First-principles data

formula & symmetry & measured & functional & bulk modulus [GPa] \\
\hline
copper oxide Cu2O & Pn-3m, No. 224 & bulk modulus = 111.96 GPa (Cu2O type, adiabatic, Hill average from single-crystal elastic constants, ultrasonic pulse) & DFT-LDA & 146 \\
intermetallic MnFeCoNi9 & Amm2, No. 38 & - & PET-OMat-S (machine-learned potential) & 177 \\
platinum palladium silicide PtPdSi & F-43m, No. 216 & - & DFT (PBE) & 184 \\
face-centered cubic Ir & - & bulk modulus = 355 GPa (fcc) & r2SCAN+rVV10 & 390 \\
WMo3N4 & P-3m1 & - & PET-MAD-S 1.6 (machine-learned potential) & 303 \\
SiGe & P63/mmc & - & r2SCAN meta-GGA & 81 \\
strontium aluminum titanium oxide SrAl2TiO6 & P4/mmm, No. 123 & - & CHGNet 0.3.0 (machine-learned potential) & 205 \\
Al2SeS & P-6m2 & - & PBE+D3(BJ) & 33 \\